Simulation summary

Ga-Zn-O in the amorphous phase (Ga:Zn at. ratio 1:5), Zn atom (bonded to 4 O; 2.48 Å from the defect) at interstitial H (charge +1; as a hydroxyl; nearest metals Zn at 2.4 Å, Zn at 2.4 Å, Zn at 2.5 Å, Zn at 2.5 Å and Zn at 2.7 Å) | r2SCAN (remark: not checked against measurements; a learned potential made the glass; without the cell's charged background, about 0.2 eV higher per unit of positive charge; with the core hole its sign may differ) | initial-state Zn 1s binding-energy shift (relative to its element's mean in the defect-free film) 0.15 eV | initial-state Zn 1s binding-energy shift (relative to the same atom without the defect) 0.23 eV